We ran DD-r²SCAN on bismuth replacing yttrium in bixbyite yttrium oxide (at the Y site with 6 O neighbors (average distance 2.28 Å), spin moment 1 μB in the +1 charge state and 0 μB in the 0 charge state) (remark: one charge is never the lowest (negative U); such values missed their lab check) and found that its emission width at 0 K (electron capture at charge +1) is 0.64 eV.
We ran HSE06 on r²SCAN geometries on an O atom (bonded to 2 Ga and 1 Zn; 3.63 Å from the defect) at interstitial H (charge -1; as a hydroxyl; nearest metals Ga at 2.4 Å, Zn at 2.4 Å, Zn at 2.5 Å, Ga at 3.0 Å and Ga at 3.4 Å) in amorphous Ga-Zn oxide (Ga:Zn = 2:1) (remark: such values missed their lab check; a learned potential made the glass; metals trap two of the electrons; includes a lasting rearrangement of the glass) and found that its quadrupole coupling C_Q of ¹⁷O is 5.64 MHz.
When an ordered monolayer of the amine C6H7N (R-NH2 → RNH2*, R = phenyl) on bare wurtzite ZnO(10-10) is calculated with rev-vdW-DF2 (remark: not checked against measurements; a small difference, which magnifies errors), the reaction energy per added molecule (on going from 2.39 to 2.98 per nm², negative if favourable) is -1.5 eV and the reaction energy per added molecule (on going from 2.98 to 3.98 per nm², negative if favourable) is -1.3 eV.
When a surface Zr atom (bonded to 6 O, and to Cl of the adsorbate; 1.1 Å below the adsorbate-free surface's top heavy atom; one of 2 alike) beside intact adsorbed AlCl3 on bare m-ZrO2(-111) surface (surface coverage 0.75 nm⁻²) is calculated with r²SCAN+rVV10 (remark: at best metastable, as a reacted form is lower), the shortest bond length Zr-O is 2.08 Å, the longest bond length Zr-O is 2.27 Å and the bond length Zr-Cl (to the adsorbate) is 2.81 Å.